Fe₂BeAs₂ (No. 11) was studied in r²SCAN, where its ΔEf equals -0.03 eV atom⁻¹.